{"compound": "Ru", "space_group": "P63/mmc", "system": "pair of boron and oxygen interstitials, 96-site cell, d(B–O) = 3.16 Å, 1 host neighbor in common, CN(B–Ru) = 6, CN(O–Ru) = 4", "method": "r2SCAN meta-GGA", "excess relaxation volume of the pair over the two separated defects combined [Å^3]": 0.4, "maximum displacement d_max of the host atoms [angstrom]": 0.35, "partial charge on boron from Bader analysis [e]": 0.01, "shortest boron-ruthenium distance [angstrom]": 1.96, "partial charge on oxygen from Bader analysis [e]": -0.96, "shortest oxygen-ruthenium distance [angstrom]": 1.87}